Computed values

Pt2Al3 in P-3m1, (10-10) surface, 7.3 Å film | PBEsol | work function: 4.68 eV